Computed values

When the reaction O-H* + HfCp(NMe2)3 → O-Hf(C5H5)(NMe2)2* + HNMe2 (HfCp(NMe2)3 = (cyclopentadienyl)tris(dimethylamido)hafnium) at a full inhibitor layer of 2,2,6,6-tetramethyl-3,5-heptanedione (enol) (bound by Hthd + OH* → C11H19O2* + H2O; 1.4 per nm²) on non-crystalline SiO2 with 4.1 surface OH groups per square nanometer (at a gas pressure of 10 Pa, in a 1.45 nm² simulation cell) is calculated with transition-state theory on HSE06-D3(BJ)//r2SCAN+rVV10 (remark: not checked against measurements; one patch of a glass that a learned potential made; the reference layer relaxed to a lower form; the slab has a lower form; with estimated vibrations), the Arrhenius activation energy of the reaction from the adsorbed state at 250 °C is 1.45 eV, the log k (base 10, k in s⁻¹) for the surface reaction from the adsorbed state at 250 °C is -4.4, the base-10 logarithm of the reverse rate coefficient in s⁻¹ at 250 °C is 9.8 and the decadic logarithm of the reaction probability per incident molecule at 250 °C is -15.7.
When the reaction O-H* + MoCl5 → O-MoCl4* + HCl at a full inhibitor layer of trichloro(propyl)silane (bound by Si(nPr)Cl3 + H* → SiC3H7Cl2* + HCl; 2.7 per nm²), less one molecule per cell, on amorphous Al2O3 with 7.2 OH per nm² (1.11 nm² cell, gas at 10 Pa) is calculated with transition-state theory on optB88-vdW//r2SCAN+rVV10 (remark: not checked against measurements; one patch of a glass that a learned potential made; the slab has a lower form; with estimated vibrations), the Arrhenius activation energy of the reaction from the adsorbed state at 400 °C is 1.10 eV, the log k (base 10, k in s⁻¹) for the surface reaction from the adsorbed state at 400 °C is 5.0, the base-10 logarithm of the reverse rate coefficient in s⁻¹ at 400 °C is 9.4 and the decadic logarithm of the reaction probability per incident molecule at 400 °C is -2.7.
We ran transition-state theory on r2SCAN+rVV10 on the reaction butanal → C4H7O* + H* (by C-H scission) on bare W(110) (1.13 nm² cell, gas at 10 Pa) (remark: this method missed its lab check on sticking probabilities) and found that its Arrhenius activation energy of the reaction from the adsorbed state at 250 °C is 0.25 eV, its log10 of the attempt frequency for reaction from the adsorbed state in s⁻¹ at 250 °C is 13.2, its log k (base 10, k in s⁻¹) for the surface reaction from the adsorbed state at 250 °C is 10.8, its base-10 logarithm of the reverse rate coefficient in s⁻¹ at 250 °C is 6.6 and its decadic logarithm of the reaction probability per incident molecule at 250 °C is 0.0.
We ran transition-state theory on ωB97M-V//r2SCAN+rVV10 on the reaction N-H* + HfCpCl3 → N-Hf(C5H5)Cl2* + HCl (HfCpCl3 = trichloro(cyclopentadienyl)hafnium) at a full inhibitor layer of acetic acid (bound by AcOH + NH2* → C2H3O2* + NH3; 4.3 per nm²), less one molecule per cell, on non-crystalline Si3N4 with 4.3 surface NH2 and 4.3 surface NH per square nanometer (at a gas pressure of 10 Pa, in a 1.16 nm² simulation cell) (remark: not checked against measurements; its edge-sharing tetrahedra may be unusually reactive; one patch of a glass that a learned potential made; the slab has a lower form; with estimated vibrations) and found that its Arrhenius activation energy of the reaction from the adsorbed state at 250 °C is 1.72 eV, its log k (base 10, k in s⁻¹) for the surface reaction from the adsorbed state at 250 °C is -3.5 and its decadic logarithm of the reaction probability per incident molecule at 250 °C is -7.9.
We ran transition-state theory on rev-vdW-DF2//r2SCAN+rVV10 on the reaction [C2H5O]* + Hf(OtBu)4 → OtBu* + [C2H5O]Hf(OtBu)3 (Hf(OtBu)4 = tetrakis(tert-butoxo)hafnium) at a full inhibitor layer of ethanol (bound by EtOH + OH* → C2H5O* + H2O; 5.9 per nm²) on non-crystalline HfO2 with 6.7 surface OH groups per square nanometer (at a gas pressure of 10 Pa, in a 1.19 nm² simulation cell) (remark: not checked against measurements; crowded by its periodic images; from a constrained structure, not a true saddle; one patch of a glass that a learned potential made; the constraint may raise the top; with estimated vibrations) and found that its Arrhenius activation energy of the reaction from the adsorbed state at 250 °C is 3.05 eV and its log k (base 10, k in s⁻¹) for the surface reaction from the adsorbed state at 250 °C is -20.6.
We ran transition-state theory on optB88-vdW//r2SCAN+rVV10 on the reaction HfCl4 → HfCl3* + Cl* at a full inhibitor layer of hexafluoroacetylacetone (enol) (bound by Hhfac → C5HO2F6* + ½ H2; 2.5 per nm²), less one molecule per cell, on bare Ru(0001) (1.57 nm² cell, gas at 10 Pa) (remark: not checked against measurements; with estimated vibrations) and found that its Arrhenius activation energy of the reaction from the adsorbed state at 250 °C is 0.41 eV, its log k (base 10, k in s⁻¹) for the surface reaction from the adsorbed state at 250 °C is 9.1, its base-10 logarithm of the reverse rate coefficient in s⁻¹ at 250 °C is 9.4 and its log₁₀ of the forward reaction rate per surface site (s⁻¹) at 250 °C, back reaction ignored is 4.1.